## SiAs (silicon arsenide), neutral Si vacancy defect (site 3 of 3) in a sheet, 36-atom supercell, As-rich conditions
PET-OMAD-S (machine-learned potential) results
formation energy: 1.77 eV

## InSnBi (P3m1), neutral Bi vacancy, 27-atom cell, from the pure elements
HSE06 hybrid DFT results
remark: doubtful: it includes the strain energy of another functional's geometry
formation energy: -0.23 eV

## AlGa4BP6 (P3m1, #156), neutral Ga vacancy defect (site 4 of 4), 48-site supercell, all Δμ = 0 relative to the elemental phases
HSE06 hybrid DFT results
remark: doubtful: it includes the strain energy of another functional's geometry
formation energy: 5.10 eV

## GaMnMoC (P63mc, #186), neutral Mo vacancy defect, 32-site supercell, all Δμ = 0 relative to the elemental phases
DFT-LDA results
remark: doubtful: it includes the strain energy of another functional's geometry
formation energy: 2.42 eV

## ZnAu8Hf2 (C2/m, #12), neutral Au antisite on the Hf site, 33-site supercell, all Δμ = 0 relative to the elemental phases
r²SCAN+SOC results
remark: doubtful: it includes the strain energy of another functional's geometry
formation energy: 2.20 eV

## PtHfTe4 (P-3m1, #164), neutral Te vacancy defect (next to 3 Hf), 24-site supercell, all Δμ = 0 relative to the elemental phases
rVV10 results
formation energy: 3.15 eV

## MoTiZr3C5 (Cm, #8), neutral O interstitial, 30-site supercell, all Δμ = 0 relative to the elemental phases
HSE06 hybrid DFT results
remark: doubtful: it includes the strain energy of another functional's geometry
formation energy: 0.88 eV

## Ni2SnSb (P-6m2), neutral Sn vacancy, 32-atom cell, from the pure elements
AM05 results
remark: doubtful: it includes the strain energy of another functional's geometry
formation energy: 3.05 eV

## ordered Sn0.5Ge0.25Si0.25 (P-3m1, #164), neutral Ge vacancy defect, 32-site supercell, all Δμ = 0 relative to the elemental phases
r2SCAN meta-GGA results
formation energy: 0.26 eV

## NbTaZr2N4 (P3m1, #156), neutral Nb vacancy defect, 32-site supercell, all Δμ = 0 relative to the elemental phases
DFT (PBEsol) results
formation energy: 2.91 eV

## SnGe14Si (P3m1), neutral Ge vacancy (site 3 of 14), 64-atom cell, from the pure elements
DFT (PBEsol) results
remark: doubtful
formation energy: 1.85 eV

## WSSe (Pnnm), neutral Se-on-W antisite, 24-atom cell, from the pure elements
PET-OMat-S+D3(BJ) (machine-learned potential) results
formation energy: 5.05 eV